PrOs2Si2 in #139 / GGA-PBE / enthalpy of formation -0.66 eV/atom